First-principles data

| compound | symmetry | functional | bulk modulus [GPa] |
|---|---|---|---|
| CdZnSi₂As₄ | I4̄ | DFT (PBEsol) | 71 |